Simulation summary

Q: What does TASK give for the F-decorated V_N near the interface between Si3N4 and the polar GaN surfaces (amorphous Si3N4 on GaN(0001) (Ga face), interface no. 1, 1.5 Å from the interface into the Si3N4) (remark: one site in one model; shallow levels aren't counted; the defect moves or rebonds away from this site)?
A: The stable charge with the Fermi level at the VBM of GaN is 2 e and the stable charge with the Fermi level at the CBM of GaN is 0.00 e.